* reaction OsOCl3(g) → OsCl3(g) + O(g): ωB97M-V//ωB97X-D3(BJ) (remark: not checked against measurements) bond strength (BDE, 0 K) 4.92 eV
* bare TiN(100) surface, reaction RuO4 → RuO3* + O* at a full inhibitor layer of trimethoxy(propyl)silane (bound by Si(nPr)(OMe)3 → SiC5H13O2* + CH3O*; 1.7 per nm²), less one molecule per cell,, surface cell area 1.78 nm², p = 10 Pa: transition-state theory on optB88-vdW//r2SCAN+rVV10 (remark: not checked against measurements; from a constrained structure, not a true saddle; its electronic state is in doubt; with estimated vibrations) log10 of the probability of reaction per gas-surface collision at 250 °C 0.0
* amorphous mixed oxide of indium, gallium and zinc in the atomic proportions 1:1:2, Zn atom (bonded to 4 O at 1.84 to 2.05 Å), pristine structure from quench run 6: r2SCAN with semicore states (remark: such values missed their lab check; a learned potential made the glass) zinc-67 quadrupolar coupling C_Q 27.6 MHz
* NiAl(110) slab with one Zn atom substituted at the Ni site 2.1 Å below its Al/Ni-terminated surface: r2SCAN+rVV10 on rescaled rev-vdW-DF2 geometries (remark: the same calculation in rev-vdW-DF2 missed its lab check on pure metals) reaction energy for substituting Zn for Ni, consuming solid Zn and forming ferromagnetic solid Ni 1.25 eV, segregation energy E_seg with respect to the same type of site at a depth of 4.2 Å (negative if this site is favoured) -0.24 eV
* Sn replacing Ga, plus added H, near the interface of an amorphous Al2O3 layer on amorphous InGa3Zn2O8, d_int = 6.3 Å (in a-InGa3Zn2O8, from interface #1): HISS (remark: one site in one model; one charge is only metastable; includes a wider rearrangement of the stack; its depth differs with its charge; the same calculation in HSE06 missed its lab check) defect level (+2/+1) above E_V of a-InGa3Zn2O8 5.18 eV
* amorphous mixed oxide of indium, gallium and zinc in the atomic proportions 2:1:1, Zn atom (bonded to 4 O at 1.88 to 2.07 Å), pristine structure from quench run 5: r²SCAN (remark: such values missed their lab check; a learned potential made the glass) zinc-67 quadrupolar coupling C_Q -25.1 MHz, quadrupole asymmetry parameter η 0.40
* am-InGaZnO4, O atom (bonded to 1 In and 2 Ga; 3.21 Å from the defect) at interstitial H (charge -1; as H on metal; nearest metals Zn at 1.8 Å, In at 2.0 Å, Ga at 2.8 Å, Ga at 3.1 Å and In at 3.2 Å): HSE06 on r2SCAN geometries (remark: such values missed their lab check; a learned potential made the glass; usually not the lowest form at this charge) ¹⁷O NMR quadrupolar coupling parameter C_Q 5.60 MHz
* free-standing h-BN monolayer with an Al adatom: dielectric-dependent range-separated hybrid r2SCAN favored charge state with the Fermi energy at the gap centre 0.00 e, highest stable charge state 1 e, minimum stable defect charge q_min -1 e